crystal & symmetry & system & method & electron work function [eV] \\
\hline
BaCa3Zn2 intermetallic & P4mm, No. 99 & (0 0 1) facet, outermost layer Ca, subsurface Zn, Ca and Ca & r²SCAN & 2.9 \\
Ca2AuZn intermetallic & Amm2, No. 38 & (1 0 0) facet, outermost layer CaAu, subsurface CaZn & r²SCAN & 3.0 \\
La3Pt4 & R-3 & (11-20) surface, ending in half a plane of Pt over La & r²SCAN & 3.4 \\
LaRhGe3 & I4mm & (101) surface, ending in Ge over Ge and Rh & r²SCAN & 4.7 \\
TiCr2AlC2 & P63/mmc & (10-12) surface, ending in Cr over half a plane of Al2C2, Cr, C and 2 Ti & r²SCAN & 4.0 \\
ScMg3Au2 intermetallic & Pmc2_1, No. 26 & (0 1 0) facet, outermost layer Mg, subsurface Au & r²SCAN & 3.6 \\
τ-B6Co21Nb2 (1 0 0) & - & outermost layer B, subsurface 2 Nb & r²SCAN & 3.5 \\
PrPdSn intermetallic & P-62m, No. 189 & (10-10) facet, outermost layer a half layer of PrPdSn, subsurface Sn & r²SCAN & 3.8 \\
ScPdPtGa intermetallic & F-43m, No. 216 & (1 0 0) facet, outermost layer a half layer of PdPt, subsurface ScGa & r²SCAN & 4.4 \\
calcium gold antimonide CaAuSb & P6_3mc, No. 186 & (10-10) facet, outermost layer AuSb, subsurface 2 Ca & r²SCAN & 4.0 \\
Co2Ni & Cmcm & (110) surface, ending in CoNi over 2 Co & r²SCAN & 4.5 \\
HfAu4In & C2/m & (20-1) surface, ending in half a plane of Au2In over HfAu2 & r²SCAN & 4.4 \\
AsCu3SSe3 (1 1 0) & Cm, No. 8 & outermost layer a half layer of Cu, subsurface Se and Cu & r²SCAN & 4.8 \\
Ce3Tl5 intermetallic & Cmcm, No. 63 & (1 1 0) facet, outermost layer 2 Tl, subsurface 2 Ce & r²SCAN & 3.5 \\
strontium rhodium boride Sr2Rh5B4 & Fmmm, No. 69 & (0 1 0) facet, outermost layer a half layer of Sr2Rh, subsurface 2 B & r²SCAN & 2.4 \\
cubic Laves phase LaAl2 & Fd-3m & (110) surface, ending in half a plane of Al over LaAl & r²SCAN & 3.6 \\